First-principles data

[ωB97X-D3(BJ)] gaseous PtCl2(tmeda)⁺, doublet, cation of: dichloro(tetramethylethylenediamine)platinum: r(Pt-Cl) (center to ligand) = 2.215 Å, r(Pt-N) (center to ligand) = 2.107 Å, bond angle ∠(Cl–Pt–Cl) = 96 °, smallest angle between Pt–Cl and Pt–N bonds at the same Pt atom = 91 °, widest Cl–Pt–N angle = 168 °, bond angle ∠(N–Pt–N) = 85 °